## ZrRu17 (space group P-6m2), far pair
DFT (r2SCAN) results
density of states N(E) averaged over approximately EF ± 0.4 eV: 0.858 states/eV per atom

## orthorhombic C3Hf3MoN (space group Amm2)
DFT (r2SCAN) results
density of states N(E) averaged over approximately EF ± 0.4 eV: 0.317 states/eV per atom